Calculated properties

crystal & symmetry & experimental value & theory & calculated bandgap [eV] \\
\hline
Hf$_3$GeO$_8$ & I$\bar{4}$2m, no. 121 & - & DD-r2SCANH with spin-orbit coupling & 7.23 \\
chalcopyrite AGS & I$\bar{4}$2d, no. 122 & band gap 2.6 eV & r2SCANh & 2.26 \\
GdTa$_4$O$_{12}$ & Pm, no. 6 & - & DFT-HSE06 & 1.50 \\
Sr$_2$CaAs$_2$ & Ibam, no. 72 & - & DFT-HSE06 & 1.67 \\
Ca$_2$Cu$_2$HfS$_5$ & C2/m, no. 12 & - & DFT-HSE06 & 0.97 \\
Ba$_3$Pb$_2$BiO$_9$ & P$\bar{1}$, no. 2 & - & DFT-r2SCAN & 0.00 \\
ordered Mg$_{0.125}$Zn$_{0.875}$O & Cm, no. 8 & - & DFT-HSE06 & 2.82 \\
Cu$_2$MgIn$_2$S$_5$ & Cm, no. 8 & - & DFT-HSE06 & 1.30 \\
HfMoN$_2$ & P$\bar{6}$m2, no. 187 & - & DFT-HSE06 & 0.00 \\
HgZnSn2Sb4 & I-4 & - & r2SCAN+rVV10 & 0.00 \\
Li$_2$Ni$_5$O$_9$ & P1, no. 1 & - & DFT-r2SCAN & 0.58 \\
Li2SnSiS4 & I-42m & - & G0W0 with spin-orbit coupling & 2.69 \\